Crystal & Case & Theory & Remark & Result \\
\hline
clean W(110) surface & reaction [C4H11O3Si]H* + HfCl4 → [C4H11O3Si]HfCl3* + HCl at a full inhibitor layer of butyltrihydroxysilane (bound by Si(nBu)(OH)3 → SiC4H11O3* + ½ H2; 5.4 per nm²), A = 1.48 nm², P = 10 Pa & transition-state theory on rev-vdW-DF2//r2SCAN+rVV10 & not checked against measurements; from a constrained structure, not a true saddle; with estimated vibrations & Arrhenius activation energy at 250 °C, relative to the adsorbed state 1.82 eV; log10 of the first-order rate constant for reaction of the adsorbed species, in s⁻¹, at 250 °C -6.2; log10 of the reactive sticking coefficient at 250 °C -20.5 \\
clean Mo(110) surface & reaction [C6H5N]H* + MoCl5 → [C6H5N]MoCl4* + HCl at a full inhibitor layer of aniline (bound by aniline → C6H6N* + ½ H2; 2.6 per nm²), A = 1.54 nm², P = 10 Pa & transition-state theory on rev-vdW-DF2//r2SCAN+rVV10 & not checked against measurements; each molecule is taken to wait as the bound ion; the adsorbed precursor is ionized, so this holds only at about one per cell; with estimated vibrations & Arrhenius activation energy at 400 °C, relative to the adsorbed state 1.50 eV; log10 of the first-order rate constant for reaction of the adsorbed species, in s⁻¹, at 400 °C 0.8 \\